Within mBEEF, Hf2Co2Zn (010) [Immm, no. 71] (10.3 Å slab) (remark: doubtful: it includes the strain energy of another functional's geometry) is found to have a surface energy per unit area of 2.10 J m-2.

Within r²SCAN, LaSbP2 (010) [Cm, no. 8] (4.0 Å slab) (remark: doubtful: the cells may differ in a second way, such as a distortion that only some of them made, so their differences needn't come from the stated change) is found to have a surface energy per unit area of 0.58 J m-2.

Within TM, SrSeO3 (100) [Pnma, no. 62] (18.7 Å slab) (remark: doubtful: it includes the strain energy of another functional's geometry) is found to have a surface energy per unit area of 0.40 J m-2.

Within vdW-DF-cx, Sc6Sb3AsSe2 (010) [C2/m, no. 12] (5.9 Å slab) (remark: doubtful: it includes the strain energy of another functional's geometry) is found to have a surface energy per unit area of 1.20 J m-2.

Sr2HgGe (110) [Fm-3m, no. 225] (10.9 Å slab) was studied in PET-OMAD-S (machine-learned potential), where its surface energy per unit area equals 0.49 J m-2.

orthorhombic BiVO4 (010) (11.9 Å slab) was studied in LDA (remark: doubtful: it includes the strain energy of another functional's geometry), where its surface energy per unit area equals 0.47 J m-2.

ZrPtIn (110) [F-43m, no. 216] (11.2 Å slab) was studied in SG4 (remark: doubtful: it includes the strain energy of another functional's geometry), where its surface energy per unit area equals 1.53 J m-2.

The (11-20) surface of LuAuSi [P-6m2] (8.5 Å film) was studied in PET-MAD-S 1.6 (machine-learned potential) (remark: doubtful), where its surface energy per unit area equals 1.49 J m-2.

Y6Al2C (111) [Fm-3m, no. 225] (22.1 Å slab) was studied in PET-OMat-S (machine-learned potential), where its surface energy per unit area equals 0.85 J m-2.

Within r²SCAN, MnPd3Al4 (110) [P4/mmm, no. 123] (10.5 Å slab) (remark: doubtful) is found to have a surface energy per unit area of 1.41 J m-2.

Ta4Co5 (100) [I4/mmm, no. 139] (8.0 Å slab) was studied in GGA-PBEsol, where its surface energy per unit area equals 3.37 J m-2.

Within LDA, K2NaNbSe4 (001) [I-42m, no. 121] (10.9 Å slab) (remark: doubtful: it includes the strain energy of another functional's geometry) is found to have a surface energy per unit area of 0.33 J m-2.

TlMnCl3 (010) [Pnma, no. 62] (3.8 Å slab) was studied in HSE, where its surface energy per unit area equals 0.07 J m-2.

Within r²SCAN, MgCu4P2 (001) [P42/mnm, no. 136] (3.7 Å slab) is found to have a surface energy per unit area of 0.83 J m-2.

The (010) surface of Au6Ag2Ge [Cmmm] (21.1 Å film) was studied in GGA-PBEsol, where its surface energy per unit area equals 1.07 J m-2.

Within PET-MAD-S 1.6 (machine-learned potential), YAlSi (110) [I41md, no. 109] (5.7 Å slab) is found to have a surface energy per unit area of 1.15 J m-2.